Computed values

Compound	Space group	Case	Functional	Remark	Result
orthorhombic NiSi	Pnma, No. 62	random distribution of Cu on the Ni sublattice, 3.1 defects per 100 lattice sites, i.e. 6% of the Ni sublattice	r2SCAN on PBEsol geometries	-	estimated relative weight of Ni states in the Fermi-level PDOS 77 %; estimated relative weight of Si states in the Fermi-level PDOS 20 %; estimated relative weight of Cu states in the Fermi-level PDOS 3 %
cubic NiAl	Pm-3m, No. 221	random distribution of B on the Al sublattice, 2.8 defects per 100 lattice sites, i.e. 6% of the Al sublattice	r2SCAN on PBEsol geometries	many defects may have changed form on relaxing	estimated relative weight of Ni states in the Fermi-level PDOS 91 %; estimated relative weight of Al states in the Fermi-level PDOS 8 %; estimated relative weight of B states in the Fermi-level PDOS 1 %
amorphous-phase W₇₂N₁₈O₁₀	-	amorphized by a melt-quench cycle	r2SCAN on PBEsol geometries	a learned potential made the glass	approximate tungsten share of the summed partial densities of states at the Fermi energy 95 %; approximate nitrogen share of the summed partial densities of states at the Fermi energy 3 %; approximate oxygen share of the summed partial densities of states at the Fermi energy 2 %